[r²SCAN] amorphous 4:1:1 indium-gallium-zinc oxide, O atom (bonded to 3 In and 1 Zn at 2.11 to 2.21 Å), defect-free, quenched sample 7 (remark: such values missed their lab check; a learned potential made the glass): quadrupole coupling C_Q of ¹⁷O = 2.58 MHz, field-gradient asymmetry η = 0.82
[r²SCAN] Mg at the coincidence interface of Mo(110) with TiN(001), one solute atom per 0.84 nm², matched at 12:10 surface cells, rotated by 26.2°, TiN strained by -1.9% and -4.1% (remark: this method missed its lab check; an idealized interface, with no sites tried inside the TiN; the fracture surfaces are metastable): Rice-Wang change in the work of separation per solute atom (negative if embrittling) (solute on the Mo fracture surface) = -1.37 eV, change in the work of separation per area (solute on the Mo fracture surface) = -0.26 J/m²
[r²SCAN] Co_Si substitutional defect at the Σ5 (210)[001] symmetric tilt GB in NiSi2 (fluorite), one solute atom per 1.30 nm² (remark: not checked against measurements): segregation energy from a substitutional site in bulk NiSi2 (negative if bound) (most stable site) = -0.45 eV
[r2SCAN+rVV10] clean Rh(111), surface Rh atom (bonded to H and 9 Rh; level with the adsorbate-free surface's top heavy atom; one of 3 alike) beside reacted HI (split into I (on Rh) and H (on Rh)), coverage 1.01 per nm² (remark: other products may be lower): bond length Rh-H = 1.84 Å, shortest bond length Rh-Rh = 2.64 Å, longest bond length Rh-Rh = 2.75 Å
[RPBE//r2SCAN+rVV10] initially bare ZrN(100), after adsorbing 9.5 I per nm², reaction 1/2 I2(g) → I(surface), 0.84 nm² cell (remark: not checked against measurements): mean reaction energy (from zero up to this coverage) = -0.66 eV, mean reaction energy (from 7.2 per nm² up to this coverage) = 1.01 eV
[r2SCAN+rVV10 with HSE06 band edges] ordered Mg0.5Zn0.5Se [P-4m2, no. 115], Pt interstitial (Pt_i), an ordered alloy (remark: a lower state may be missing): highest stable charge = 2 e, lowest stable charge = 0.00 e
[optB88-vdW on rev-vdW-DF2 geometries] Si(111), with one OH on each top Si atom, ordered monolayer of the aminosilane C16H37NSi (O-H* + R-SiMe2(NMe2) → O-SiMe2R* + HNMe2, R = dodecyl), 3.13 molecules per nm², 2 per cell (remark: this kind of calculation missed its lab check; such changes were mostly too negative; includes a rearrangement of the surface): change in work function on coating (the step in the vacuum level, with no band bending) = -0.34 eV
[r2SCAN on r2SCAN+rVV10 geometries] hydroxyl-covered monoclinic ZrO2(-111) with a bridging OH density of 4.5 × 10¹⁴ cm⁻², intact adsorbed AlMe2(OiPr), coverage 0.75 per nm² (remark: a bond of the surface opens): shift of the vacuum level by the adsorbate (relative to the adsorbate-free surface) = 0.18 eV
[r²SCAN] an O vacancy near the interface of monoclinic HfO2(001) on amorphous SiO2, 2.5 Å into the monoclinic HfO2 from interface 1 (remark: one site in one model; shallow levels aren't counted): stable charge with the Fermi level at the VBM of monoclinic HfO2 = 2 e, stable charge with the Fermi level at the CBM of monoclinic HfO2 = -1 e
[optB88-vdW//rev-vdW-DF2] EtCp-covered RuAl(110) with Al/Ru termination, 1.01 nm² cell (remark: not checked against measurements): mean formation energy per adsorbate (1.0 per nm², against CH4(g) and H2(g)) = 5.33 eV, mean formation energy per adsorbate (2.0 per nm², against CH4(g) and H2(g)) = 5.46 eV, mean formation energy per adsorbate (3.0 per nm², against CH4(g) and H2(g)) = 5.68 eV, mean formation energy per adsorbate (3.9 per nm², against CH4(g) and H2(g)) = 5.93 eV
[rev-vdW-DF2] reaction Al(C2H5)(hfac)* → Al(C2H5)* + hfac* on Al/Cu-terminated θ-CuAl2(101), hfac: hexafluoroacetylacetonate (remark: this method puts whole depositions too far uphill; the surface itself rearranges): reaction energy (each species adsorbed separately) = 0.92 eV
[RPBE//rev-vdW-DF2] ScBr(ads) on the mixed Sc–Si termination of ScSi(010) (unit cell edges c < a < b) (remark: the same calculation in rev-vdW-DF2 missed its lab check): formation energy (against Sc(s), HBr(g) and H2(g)) = -1.48 eV
[GGA-PBEsol] Ru [P63/mmc, no. 194], cobalt atoms randomly occupying ruthenium lattice sites, 3.1 per 100 lattice sites, begun with parallel moments: density of states at the Fermi level = 0.92 states/(eV atom)
[r²SCAN] heavily oxygen-doped BAs (F-43m, 2.3×10²¹ dopant atoms/cm³ on 6.25% of the arsenic sites), periodic array of neutral dopants, at the undoped r2SCAN lattice, a competing form, site symmetry 3m (remark: not checked against measurements): energy relative to the preferred form with site symmetry mm2 = 0.30 eV, mean nearest-neighbor distance of O = 1.950 Å, shortest nearest-neighbor distance of O = 1.662 Å, longest nearest-neighbor distance of O = 2.816 Å, displacement of O from the lattice site = 0.51 Å, magnetic moment per dopant = 1 μB
[r²SCAN] baddeleyite-type HfO2, Ta-H pair (Ta_Hf–H_i), charge -1, C1 symmetry, local vibrational mode: the 2nd highest of 3: harmonic wavenumber = 1298 cm-1, harmonic wavenumber (D in place of the defect's H) = 943 cm-1
[HSE] interstitial O in amorphous InGaZnO4 of low density (4.75 g/cm³), at a site where it rests at charge 0 as a peroxide ion, with O bonded to Ga at 1.90 Å, In at 2.28 Å, and O bonded to Zn at 2.15 Å, In at 2.25 Å, In at 2.26 Å, Fermi level at the conduction band minimum, against ½O2 (remark: a learned potential made the glass; not checked against measurements, and a related check on crystals missed; one site in one model; includes a lasting rearrangement of the glass): formation energy (charge -2) = -1.77 eV
[r²SCAN] amorphous In-Ga-Zn oxide (In:Ga:Zn = 5:1:3), In atom (bonded to 6 O; 3.69 Å from the defect) at an O vacancy (charge +2; the missing O was bonded to 3 In and 1 Zn; nearest metals Zn at 2.2 Å, In at 2.4 Å, In at 2.5 Å, In at 2.6 Å and In at 3.0 Å) (remark: such values missed their lab check, which had only other elements; a learned potential made the glass): quadrupole coupling C_Q of ¹¹⁵In = -136 MHz, field-gradient asymmetry η = 0.49
[r2SCAN on HSE06 geometries] low quartz (SiO2), S-Sn pair (S_O–Sn_Si), charge -1, spin 1/2, about C1 symmetry: net spin on all the O atoms = 0.31 electrons, net spin on all the S atoms = 0.28 electrons, net spin on all the Si atoms = 0.01 electrons, net spin on all the Sn atoms = 0.39 electrons
[HSE] alpha-Al2O3 [R-3c], Ge on Al's site next to Ge on Al's site, charge +1, spin 1/2, about C3 symmetry, nucleus: O with 4 Al at 1.85 to 1.98 Å, 4.14 Å from the atom with the most spin, mean of 3 alike (remark: this charge is never the stable one): isotropic ¹⁷O hyperfine coupling a = -4.39 MHz, axial ¹⁷O hyperfine coupling b (A∥ = a + 2b) = -0.71 MHz, quadrupole coupling eQVzz/h of ¹⁷O = 2.24 MHz, field-gradient asymmetry η = 0.71, net spin on the atom (in its Voronoi cell) = 0.004 electrons, net p spin on the atom (in its PAW sphere) = 0.003 electrons
[r2SCAN+rVV10] one Au atom on free-standing monolayer 1H-MoS2 with two S vacancies, one in each face and as close as they can be, at 4% biaxial tension (remark: not checked against measurements; leaving the opening costs more): barrier to pass through the sheet from where it lands = 1.04 eV
[r²SCAN] a Ge dangling bond (backed by three Ge) near the interface of GeO2 on Ge(001), 1.5 Å into the Ge from interface 2, total charge 0, reaction: Ge• + NH3 → Ge-NH2 + H (remark: one path at one site in one model; the bonds that change differ from those named; the released atom ends up bonded, not free; not checked against measurements): energy of the initial state relative to the neutral dangling bond alone and NH3 in the gas = -0.11 eV, energy of the transition state relative to the neutral dangling bond alone and NH3 in the gas = 1.23 eV
[detailed balance with unit sticking on rev-vdW-DF2] CH3OH(ads) on the mixed Si–Ti termination of C54-TiSi2(131) (unit cell edges a < b < c) (remark: this method missed its lab check on binding energies): log10 of the desorption rate constant in s⁻¹ (200 °C) = 2.7, log10 of the desorption rate constant in s⁻¹ (300 °C) = 5.0, log10 of the desorption rate constant in s⁻¹ (400 °C) = 6.5
[PBE0-D3(BJ)//ωB97X-D3(BJ)] the gas-phase dissociative ionization e⁻ + RhCp(CO)(thf) → RhCp(thf)⁺ + CO + 2 e⁻, thf: tetrahydrofuran (remark: not checked against measurements): thermochemical threshold energy at 0 K = 7.74 eV
[rev-vdW-DF2//r2SCAN+rVV10] β-Ga2O3(010), hydroxylated, terminal OH 5.8 nm⁻², bridging OH 5.8 nm⁻², reaction O-H* + O-Ga(NMe2)2* → (O)2Ga(NMe2)* + HNMe2 (later ligand exchange; following O-H* + Ga(NMe2)3 → O-Ga(NMe2)2* + HNMe2; the grafted Ga is bonded to one O and one OH of the surface), 1.37 nm² cell (remark: r2SCAN+rVV10 missed its lab check on barriers; other bonds change too): activation barrier (from an intermediate) = 0.41 eV, reverse barrier (from an intermediate) = 0.19 eV, overall barrier (largest rise from any state to a later one, desorption included) = 0.95 eV
[r²SCAN] amorphous In-Zn-O with In:Zn = 1:2, O atom (bonded to 3 In and 1 Zn; 3.23 Å from the defect) at interstitial H (charge +1; as a hydroxyl; nearest metals Zn at 2.4 Å, Zn at 2.5 Å, Zn at 2.6 Å, Zn at 2.7 Å and In at 2.7 Å) (remark: not checked against measurements; a learned potential made the glass; without the cell's charged background, about 0.2 eV higher per unit of positive charge; with the core hole its sign may differ): initial-state O 1s binding-energy shift (relative to its element's mean in the defect-free film) = -0.14 eV, initial-state O 1s binding-energy shift (relative to the same atom without the defect) = 0.04 eV
[r2SCAN on HSE06 geometries] wurtzite AlN [P63mc, no. 186], Hf-Sc pair (Hf_Al–Sc_Al), charge -1, spin 1, about Cs symmetry, nucleus: Al with 4 N at 1.87 to 1.92 Å, 4.63 Å from the atom with the most spin (remark: the sign means little, as η is near 1): quadrupole coupling eQVzz/h of ²⁷Al = -1.58 MHz
[RPBE//r2SCAN+rVV10] H-adsorbed Mo(100) (θ = 2.5 H/nm², initially adsorbate-free surface), removal of one surface atom as Mo(g), 0.79 nm² cell (remark: not checked against measurements; an upper bound; r2SCAN+rVV10's magnetism here may be an artefact): removal energy (at the easiest site found, with any ligands taken from the surface) = 6.13 eV
[LAK on r2SCAN geometries] amorphous In-Ga-O with In:Ga = 3:1, In atom (bonded to 5 O; 2.57 Å from the defect) at interstitial H (charge -1; as a hydroxyl; nearest metals In at 2.6 Å, In at 2.6 Å, In at 3.0 Å, In at 3.0 Å and Ga at 3.2 Å) (remark: such values missed their lab check, which had only other elements; a learned potential made the glass; it may ionize in a larger cell; metals trap two of the electrons, and in HSE06 such forms are almost never as stable as charge +1; includes a lasting rearrangement of the glass): quadrupole coupling C_Q of ¹¹⁵In = -210 MHz
[r²SCAN] amorphous In-Zn-O with In:Zn = 1:5, Zn atom (bonded to 3 O; to 4 O without the defect; 2.43 Å from the defect) at interstitial H (charge -1; as a hydroxyl; nearest metals Zn at 2.4 Å, Zn at 2.4 Å, Zn at 2.4 Å, Zn at 2.6 Å and Zn at 2.7 Å) (remark: such values missed their lab check; a learned potential made the glass; metals trap two of the electrons, and in HSE06 such forms are almost never as stable as charge +1; includes a lasting rearrangement of the glass): quadrupole coupling C_Q of ⁶⁷Zn = 24.0 MHz, field-gradient asymmetry η = 0.44
[HISS] alpha-quartz GeO2 [P3121], N on O's site, net spin 1 μB at charge 0 and 0 μB at charge -1 (remark: this method missed its lab check): transition level above valence band (0/-1) = 4.37 eV, transition level below conduction band (0/-1) = 2.55 eV
[r²SCAN] Mo interstitial in a-Y2Si2O7, charge 0, mean over cells' lowest sites (remark: a learned potential made the glass): Bader charge of Mo = 1.08 e, net spin moment = 3 μB
[r²SCAN] Ta2C [P-3m1], Rh on C's site (remark: not checked against measurements): solution energy (against bulk Rh and diamond) = 6.47 eV